Calculated properties

nickel disilicide (NiSi2) (space group Fm-3m), one extra Si atom, on a Ni site, having kicked out the Ni atom | PBEsol + dilute-defect thermodynamics (remark: not checked against measurements; the real crystal may never be dilute in its defects) | low-T effective defect formation energy, E_f^eff, for the on-stoichiometry crystal 3.77 eV
CuAl (space group C2/m), added Al atom, having taken the site of one Cu, which it pushed off, cell with β = 125° | PBEsol + dilute-defect thermodynamics (remark: not checked against measurements) | low-T effective defect formation energy, E_f^eff, for the on-stoichiometry crystal 0.95 eV